Computed values

| Formula | Symmetry | Functional | Volume per atom [A^3/atom] |
|---|---|---|---|
| TaWSe4 | P-6m2 | rev-vdW-DF2 | 21 |